DFT results

MgTiF6 [R-3] / r²SCAN / K$_0$: 17 GPa
monoclinic La$_4$SnSbTe$_2$ [P2/m, No. 10], cell parameters taken from La$_4$SnAsTe$_2$ / HSE06 / K$_0$: 64 GPa
cubic MgNbFeAl [F-43m, No. 216], cell parameters taken from MgNbRuAl / r²SCAN / K$_0$: 84 GPa
trigonal Zn$_5$HgS$_4$Se$_2$ [P3m1, No. 156] / Stillinger-Weber (force field) / K$_0$: 81 GPa
trigonal ScInS$_2$ [P-3m1, No. 164] / PET-MAD-S 1.6 (machine-learned potential) / K$_0$: 46 GPa
triclinic Sc$_4$AsTeSe$_3$ [P-1, No. 2], P-1-type order, 44% pairs of dissimilar atoms / PET-OMAD-S (machine-learned potential) / K$_0$: 60 GPa
tetragonal LaCoSiP [P4/nmm, No. 129], cell parameters taken from LaIrSiP / r²SCAN / K$_0$: 64 GPa
orthorhombic W$_2$B$_3$ [Cmcm, No. 63], cell parameters taken from Cr$_2$B$_3$ / PBEsol / K$_0$: 729 GPa
CaAuZn2Ga [I4mm], on the lattice of SrAuZn2Ga / r²SCAN / K$_0$: 54 GPa
FeAu3F7 [Cmmm] / PET-OMat-S (machine-learned potential) (remark: doubtful: it relaxed to a cell whose proportions differ from the given one's by over 8%) / K$_0$: 15 GPa
CO2 [P42/mnm] / MACE-MPA-0+D3(BJ) (machine-learned potential) (remark: doubtful: it relaxed to a cell whose proportions differ from the given one's by over 8%) / K$_0$: 8 GPa; vs experimental value: CO2 (I, Pa-3): bulk modulus = 6.1 GPa
tetragonal Ti$_8$Mn$_3$Ag [P4/mmm, No. 123] / PET-OMat-S (machine-learned potential) / K$_0$: 127 GPa
rhombohedral Nb$_2$IrGa$_3$ [R-3m, No. 166] / PET-OMat-S (machine-learned potential) / K$_0$: 162 GPa
hexagonal Ni$_8$CuAu$_3$ [P-6m2, No. 187] / EAM (force field) / K$_0$: 135 GPa
tetragonal HfCr$_4$Al$_3$ [P4/mmm, No. 123] / PBEsol / K$_0$: 135 GPa
TiNiSi3 [Cmmm] / PBEsol / K$_0$: 152 GPa
rhombohedral germanium phosphide [R-3m, No. 166], cell parameters taken from SiP / r2SCAN+D3(BJ) / K$_0$: 57 GPa
Ga2AlNP2 [P3m1] / SevenNet-0 (machine-learned potential) / K$_0$: 84 GPa
cubic krypton [Fm-3m, No. 225], under an applied pressure of 4 GPa / HSE06+D3 / K$_0$: 20 GPa; vs experimental value: Kr (solid, Fm-3m) at ambient pressure: bulk modulus = 3.34 GPa (4 K, piston-cylinder compression)
tetragonal CoPt$_7$ [I4/mmm, No. 139] / EAM (force field) / K$_0$: 286 GPa
tetragonal TaVMoGa$_4$ [I-4m2, No. 119] / PET-OMAD-S (machine-learned potential) / K$_0$: 158 GPa
rhombohedral cobalt(III) chloride [R-3, No. 148] / vdW-DF2 / K$_0$: 26 GPa
Cu3Te6BrCl2 [P1] / PET-OMat-S (machine-learned potential) / K$_0$: 19 GPa
Sr2AuAsO6 [C2/m] / PBEsol / K$_0$: 124 GPa